Q: What does r²SCAN give for YNiSn3 (411) [Pbcm, #57] (no spin)?
A: The surface energy is 0.86 J/m².